Q: What does DFT (r2SCAN) give for Ag2SbTeS4 (C2/c)?
A: The band centre from the Fermi level (filled shells, Te 5s) is -11.11 eV, the electrons per atom (filled shells, Te 5p) is 3.5, the electrons per atom (filled shells, S 3p) is 4.7 and the band centre from the Fermi level (filled shells, S 3p) is -3.54 eV.

Task: estimate the DFT (r2SCAN) result for TiCrCuS4 (Pnma).
Answer: hole mass (along a) 0.47 m_e, hole mass (along b) 0.58 m_e and hole mass (along c) 0.80 m_e

Q: What does r2SCAN+rVV10 give for beta-V2O5 (P21/m)?
A: The hole mass (along b) is 2.5 m_e, the hole mass (at 29° from c) is 4.0 m_e and the hole mass (at 29° from the normal to the bc plane) is 5.1 m_e.

Q: What does DFT (r2SCAN) give for CaHfO3 (I4/mcm)?
A: The gap slope with pressure is 2.7 meV/GPa, the computed gap slope with log volume is -0.44 eV, the computed least direct gap slope with log volume is -0.51 eV and the hydrostatic bulk modulus is 166 GPa.

Task: estimate the DFT (r2SCAN) result for GaAu9Ag2 (P4/mmm).
Answer: computed band gap with spin-orbit coupling 0.00 eV

Q: What does DFT (r2SCAN) give for CsRbTl2F4 (P2/m)?
A: The electrons per atom (filled shells, Cs 5p) is 5.9, the band centre from the valence band top (filled shells, Cs 5p) is -6.53 eV, the electrons per atom (filled shells, Rb 4p) is 6.0, the band centre from the valence band top (filled shells, Rb 4p) is -9.07 eV, the electrons per atom (filled shells, Tl 6s) is 1.8 and the band centre from the valence band top (filled shells, Tl 6s) is -2.71 eV.

Task: estimate the DFT (r2SCAN) result for In3Pt12Co (P4/mmm).
Answer: formation energy -0.3 eV/atom

Q: What does r2SCAN+SOC give for Ca2OTe (P4/nmm)?
A: The valence spin splitting is 0.00 meV, the valence spin splitting coefficient α is 0.00 eV Å, the conduction spin splitting is 0.00 meV and the conduction spin splitting coefficient α is 0.00 eV Å.

Task: estimate the r2SCAN+U+rVV10 result for Mn2TlK3Br9 (P-3m1).
Answer: field gradient Vzz (Tl) -4.58 ×10²¹ V/m², field gradient's asymmetry (Tl) 0.00, field gradient Vzz (Mn) 0.14 ×10²¹ V/m², field gradient's asymmetry (Mn) 0.00, quadrupole coupling size (Mn) 1.13 MHz and highest NQR line (Mn) 0.340 MHz

Task: estimate the DFT (r2SCAN) result for sodium nitrite (Imm2).
Answer: mean Bader charge (Na) 0.89 e, mean Bader charge (N) 0.49 e and mean Bader charge (O) -0.69 e

Q: What does DFT (r2SCAN) give for Ag2Pd(SO4)2 (P-1)?
A: The shear modulus is 8.0 GPa, the Young's modulus is 22.5 GPa, the Poisson ratio is 0.41, the density is 4.62 g/cm³, the hydrostatic bulk modulus is 29.5 GPa and the universal anisotropy index is 7.3.

Task: estimate the hybrid DFT (HSE06) result for PuInMgCl6 (P-31c).
Answer: computed least direct gap 3.18 eV